DFT results

1. CsErCdSe3 [Cmcm]: r2SCAN+rVV10 shifted to the HSE06 gap (remark: 4f levels left out) onset of direct absorption at 1 per μm 3.20 eV, calculated onset above band gap 0.06 eV, onset of direct absorption at 10 per μm 3.68 eV, direct absorption at 589 nm 0.00 per μm, efficiency of an ideal solar cell 0.5 μm thick by direct absorption 2.8 %
2. C26H30Cu2N4O10 [No. 2]: r2SCAN+rVV10 shifted to the HSE06 gap onset of direct absorption at 1 per μm 4.38 eV, calculated onset above band gap 0.38 eV, onset of direct absorption at 10 per μm 5.06 eV, direct absorption at 589 nm 0.00 per μm, efficiency of an ideal solar cell 0.5 μm thick by direct absorption 0.0 %